{"formula": "clean Ru(0001)", "case": "full inhibitor layer of methanethiol (bound by MeSH → CH3S* + ½ H2), supercell area 1.57 nm², surface density 6.3 molecules per nm²", "xc": "r²SCAN+rVV10", "largest opening diameter after removal of the most weakly bound molecule [angstrom]": 2.1, "θ_vdW": 0.89, "maximum pinhole diameter [angstrom]": 1.0, "⟨z_top⟩ of the adsorbed molecules relative to the surface [angstrom]": 4.0}
{"formula": "a-SiO2 substrate with 4.1 Si-CH3 sites per square nanometre", "case": "full inhibitor layer of aniline (bound by aniline → C6H6N* + H*, opening a bond of the surface), supercell area 1.45 nm², surface density 2.8 molecules per nm²", "xc": "r²SCAN+rVV10", "remark": "one patch of a glass that a learned potential made; sensitive to the site; the slab may have a lower form; this layer may not form", "largest opening diameter after removal of the most weakly bound molecule [angstrom]": 4.7, "θ_vdW": 0.73, "maximum pinhole diameter [angstrom]": 4.7, "⟨z_top⟩ of the adsorbed molecules relative to the surface [angstrom]": 4.1}
{"formula": "bare W(110)", "case": "full inhibitor layer of acetic acid (bound by AcOH → C2H3O2* + ½ H2), 1.48 nm² cell, 7.4 molecules per nm²", "xc": "r²SCAN+rVV10", "largest opening diameter after removal of the most weakly bound molecule [angstrom]": 0.9, "θ_vdW": 0.98, "maximum pinhole diameter [angstrom]": 0.5, "⟨z_top⟩ of the adsorbed molecules relative to the surface [angstrom]": 4.7}
{"formula": "bare Mo(110)", "case": "full inhibitor layer of pyrrole (bound by pyrrole → C4H4N* + ½ H2), 1.54 nm² cell, 4.6 molecules per nm²", "xc": "r²SCAN+rVV10", "remark": "the full layer is unfavourable at 200 °C and 100 Pa", "largest opening diameter after removal of the most weakly bound molecule [angstrom]": 1.6, "θ_vdW": 0.98, "maximum pinhole diameter [angstrom]": 0.7, "⟨z_top⟩ of the adsorbed molecules relative to the surface [angstrom]": 3.9}
{"formula": "clean Cu(111)", "case": "full inhibitor layer of bis(dimethylamino)dimethylsilane (bound by SiMe2(NMe2)2 → SiC6H17N2* + ½ H2), supercell area 1.48 nm², surface density 2.0 molecules per nm²", "xc": "r²SCAN+rVV10", "remark": "the full layer is unfavourable at 200 °C and 100 Pa; this layer may not form", "largest opening diameter after removal of the most weakly bound molecule [angstrom]": 5.5, "θ_vdW": 0.95, "maximum pinhole diameter [angstrom]": 1.1, "⟨z_top⟩ of the adsorbed molecules relative to the surface [angstrom]": 6.1}